Simulation summary

Task: estimate the PBEsol ΔSCF on r2SCAN+rVV10 geometries result for an S atom (in Cl3HSW; bonded to H and W) of the adsorbed product of the step O-WCl4* + H2S → O-WCl3(SH)* + HCl (earlier: WCl5 binds at O-H and loses Cl as HCl) on α-cristobalite SiO$_2$(101) surface with 4.9 single silanol groups per nm² (adsorbed at an areal density of 0.61/nm²) (remark: its lab check passed, but had no case like this; the product may have lower forms).
Answer: S 2p3/2 core ionization energy (relative to the vacuum level of the surface with no adsorbate, calibrated using one experimental peak) 169.07 eV

Task: estimate the r2SCAN ΔSCF on r2SCAN+rVV10 geometries result for an S atom (bonded to O and Al of the surface) of adsorbed atomic S on bare (0001) surface of α-Al$_2$O$_3$ (adsorbed at an areal density of 0.73/nm²) (remark: its lab check passed, but had no case like this; less sure, as electrons probably drifted into a level that the hole pulls down).
Answer: S 2p3/2 core ionization energy (relative to the vacuum level of the surface with no adsorbate, calibrated using one experimental peak) 167.69 eV

Q: What does r2SCAN ΔSCF on r2SCAN+rVV10 geometries give for an S atom (bonded to 2 O, and to O of the surface) of intact adsorbed SO2 on hydroxylated monoclinic HfO$_2$(-111) surface (2.3 terminal OH/nm², 2.3 bridging OH/nm²) (adsorbed at an areal density of 0.76/nm²) (remark: its lab check passed, but had no case like this; less sure, as electrons probably drifted into a level that the hole pulls down)?
A: The S 2p3/2 core ionization energy (relative to the vacuum level of the surface with no adsorbate, calibrated using one experimental peak) is 172.47 eV.

Q: What does r2SCAN ΔSCF on r2SCAN+rVV10 geometries give for a surface S atom (bonded to Ge, and to Zn of the adsorbate; 0.1 Å below the adsorbate-free surface's top heavy atom) beside the adsorbed product of the step S-H* + ZnEt2 → S-ZnEt* + C2H6 on Ge(100)-(2×1) with one SH and one H coadsorbed on each dimer in a non-alternating arrangement along the row (adsorbed at an areal density of 0.78/nm²) (remark: its lab check passed, but had no case like this; the product may have lower forms)?
A: The S 2p3/2 core ionization energy (relative to the vacuum level of the surface with no adsorbate, calibrated using one experimental peak) is 166.03 eV.

Q: What does HSE06 ΔSCF on r2SCAN+rVV10 geometries give for a surface S atom (bonded to Zn, and to Si of the adsorbate; accepting 2 H bonds from S; 0.2 Å below the adsorbate-free surface's top heavy atom) beside the adsorbed product of the step S-H* + Si2Cl6 → S-Si(SiCl3)Cl2* + HCl (SiCl3 = trichlorosilyl) on zinc-blende ZnS(110), with one H2S for each top Zn, a third of them split into SH and H (coverage 0.82 per nm²) (remark: its lab check passed, but had no case like this; the surface is metastable, as it has a lower form; the product may have lower forms)?
A: The S 2p3/2 core ionization energy (relative to the vacuum level of the surface with no adsorbate, calibrated using one experimental peak) is 166.54 eV and the XPS chemical shift of S 2p3/2 from the substrate component is 0.18 eV.

Task: estimate the PBEsol ΔSCF on r2SCAN+rVV10 geometries result for an S atom (in SH; bonded to H, and to Ti of the surface; accepting an H bond from O) of the adsorbed product of the step H2S → SH* + H* (H2S dissociates at a bond to H) on bare r-TiO$_2$(110) (rutile phase) (adsorbed at an areal density of 0.87/nm²) (remark: its lab check passed, but had no case like this; the product may have lower forms).
Answer: S 2p3/2 core ionization energy (relative to the vacuum level of the surface with no adsorbate, calibrated using one experimental peak) 167.46 eV

Q: What does r2SCAN ΔSCF on HSE06 geometries give for an added S atom (bonded to 4 Al at 2.33 to 2.45 Å; 0.4 Å into the amorphous Al2O3 from the interface) at an O vacancy with added S (charge 0; 0.4 Å into the amorphous Al2O3 from the interface) in a stack of a-Al$_2$O$_3$ on a-In$_3$GaZn$_2$O$_8$ (remark: atoms' shifts narrowly missed their lab check; one small model of the interface; includes a wider rearrangement of the stack)?
A: The core-level S 2p3/2 binding energy (on a scale that puts the mean O 1s line of the amorphous Al2O3 at 531 eV, calibrated to one measured line of each element) is 160.65 eV.

Task: estimate the HSE06 ΔSCF on r2SCAN+rVV10 geometries result for an S atom (in OS; bonded to O, and to 2 O of the surface) of reacted SOCl2 (split into OS (on O and Zr), HCl (with H from the slab, on Zr) and Cl (on Zr)) on hydroxylated m-ZrO$_2$(-111) at a bridging OH coverage of 4.5 nm⁻² (adsorbed at an areal density of 0.75/nm²) (remark: its lab check passed, but had no case like this; other products may be lower).
Answer: S 2p3/2 core ionization energy (relative to the vacuum level of the surface with no adsorbate, calibrated using one experimental peak) 172.48 eV